Computed values

* Ga2 Li1 Pd1 (space group No. 225): r²SCAN+rVV10 shear modulus 36 GPa, elastic modulus 97 GPa